First-principles data

Within r2SCAN+rVV10, the reaction B-O + CH3OH → B-OCH3 + H-O of one molecule with one B-O bond in borophosphosilicate glass with three B and two P to 14 Si (modelled as Si28B6P4O75) (at one 1.38 Å bond picked for a low transition state, with the attacked B bonded to 3 O, and the leaving O to 1 B and 1 Si at an angle of 127° to the bond, at the transition state) (remark: the glass is a bond-switching model) is found to have a net charge on the attacked B by Bader partitioning of 2.42 e, a Bader charge q(O) of the leaving atom of -1.52 e, a Bader charge of the oxygen from the molecule of -1.33 e and an AIM charge on the hydrogen atom being transferred of 0.64 e.